crystal, symmetry, method, result
GaAu6Ge2, "C2/m, no. 12", r²SCAN, atomic volume 20 Å³/atom
Re2K3OBr10, "I422, no. 97", HSE06, "calculated smallest direct band-gap energy Eg,dir 1.32 eV"
Pt9TiMg2, "P4/mmm, no. 123", r²SCAN, wavelength at the reflectance minimum 390 nm; minimum reflectance of the dip 58 %
Ga6Ir7Zr4, "Im-3m, no. 229", r²SCAN, CIE 1976 lightness 79; CIE 1976 a* coordinate 1; CIELAB b* -4; C*ab 4
MoTa3Zr2, "R-3m, no. 166", r²SCAN, shear modulus 51.0 GPa; E 139 GPa; Poisson's ratio (μ) 0.36; calculated density 11.5 g/cm^3; modulus of hydrostatic compression 167 GPa; AU 0.25
PdRhTe, P21/m, r²SCAN, 4d orbital population per Pd atom (occupied states) 9.4; centre of gravity of the occupied Pd 4d states with respect to the Fermi energy -2.86 eV; 4d orbital population per Rh atom (occupied states) 8.4; centre of gravity of the occupied Rh 4d states with respect to the Fermi energy -2.92 eV; 5s orbital population per Te atom (occupied states) 1.7; centre of gravity of the occupied Te 5s states with respect to the Fermi energy -13.00 eV
TlPuO6Se, "P1, no. 1", r²SCAN, m* of holes at 24° from the normal to (001) 1.3 m0; hole mass 24° off the bc-plane normal 3.3 m0; mh* (11° from b) 5.4 m0
NpSc2MnO8, "Cmmm, no. 65", r²SCAN, atomic volume 12 Å³/atom
Y2ScMg3, P4/mmm, r²SCAN, partial DOS of Y 4d states at EF per eV and Y atom 1.36; partial DOS of Sc 3d states at EF per eV and Sc atom 1.46
Pd4Mg4Sc3, "Immm, no. 71", r²SCAN, minimum Mg–Pd interatomic distance 2.69 Å; minimum Sc–Pd interatomic distance 2.74 Å
ThSiS, "I4/mmm, no. 139", r²SCAN, mean imaginary part of the interband dielectric function from 800 to 2500 nm 6.8
Ta3WMo2, P4/mmm, r²SCAN, 5d orbital population per Ta atom (occupied states) 3.9; centre of gravity of the occupied Ta 5d states with respect to the Fermi energy -2.05 eV; 5d orbital population per W atom (occupied states) 5.0; centre of gravity of the occupied W 5d states with respect to the Fermi energy -2.05 eV; 4d orbital population per Mo atom (occupied states) 5.3; centre of gravity of the occupied Mo 4d states with respect to the Fermi energy -1.93 eV